First-principles data

With G0W0 from r2SCAN, we obtain for ScNaGeS4 [C2/m] (gap: G0W0, wavelength: 589, thickness: 500) a one-shot GW gap Eg to which the spectrum is adjusted of 3.55 eV.